{"compound": "loss of one Cl atom from adsorbed CH₃Cl to the surface, forming CH₃* and Cl*, on Si-terminated TiSi₂ (C54) (111)", "method": "rev-vdW-DF2", "remark": "not checked against measurements", "ΔE_rxn (species adsorbed separately) [eV]": -1.27}
{"compound": "*MoH₂ + *H → *MoH + *H₂ on Mo(110)", "method": "RPBE//rev-vdW-DF2", "remark": "this method puts whole depositions too far uphill", "ΔE_rxn (species adsorbed separately) [eV]": 0.97}
{"compound": "HCOOH* → CHOH* + O* on EtCp-precovered Ru(0001) (1.9 EtCp/nm²)", "system": "periodic surface cell of 1.59 square nanometres", "method": "optB88-vdW//rev-vdW-DF2", "remark": "not checked against measurements; an adsorbed state may be short-lived", "ΔE_rxn (species adsorbed separately) [eV]": -0.42}
{"compound": "a-SiO₂ slab with 4.1 surface OH per nm²", "system": "reaction [C6H5O3P]H* + MoCl5 → [C6H5O3P]MoCl4* + HCl at a full inhibitor layer of phenylphosphonic acid (bound by PhPO3H2 + OH* → PC6H6O3* + H2O; 3.4 per nm²), less one molecule per cell,, 1.45 nm² periodic slab model", "method": "HSE06-D3(BJ)//r2SCAN+rVV10", "remark": "not checked against measurements; a chelated product may be lower; one patch of a glass that a learned potential made; the slab has a lower form", "net reaction energy with reactants and products at infinite separation [eV]": 0.40}
{"compound": "the reaction hfac* → CF3C(O)CC(CF3)O* + H* on Ir(211)", "system": "hfac: hexafluoroacetylacetonate", "method": "r2SCAN+rVV10//rev-vdW-DF2", "remark": "not checked against measurements", "ΔE_rxn (species adsorbed separately) [eV]": -0.30}
{"compound": "elementary step OOH* + * → OH* + O* on Cu(111)", "method": "r2SCAN+rVV10//rev-vdW-DF2", "remark": "not checked against measurements", "ΔE_rxn (species adsorbed separately) [eV]": -2.94}